First-principles data

With DFT (r2SCAN), we obtain for a Br_i center in AlNi3 [Pm-3m] (1 bar Br2 atmosphere, in the absence of compound formation) (remark: not checked against measurements; run without spin, though r2SCAN would give the crystal moments; the small cell strains the interstitial, raising its energy) a common logarithm of the equilibrium Br-to-host atom ratio in solid solution at 100 °C of -83.8, a common logarithm of the equilibrium Br-to-host atom ratio in solid solution at 400 °C of -48.7 and a common logarithm of the equilibrium Br-to-host atom ratio in solid solution at 800 °C of -32.4.
With r2SCAN+rVV10 on rescaled r2SCAN geometries, we obtain for a Br_i center in TaC [Fm-3m] (Br kicks out one C and occupies its site, Br2 partial pressure of 1 bar, neglecting compound formation) (remark: not checked against measurements; the small cell strains the interstitial, raising its energy) a common logarithm of the equilibrium Br-to-host atom ratio in solid solution at 100 °C of -144.3, a common logarithm of the equilibrium Br-to-host atom ratio in solid solution at 400 °C of -81.9 and a common logarithm of the equilibrium Br-to-host atom ratio in solid solution at 800 °C of -52.9.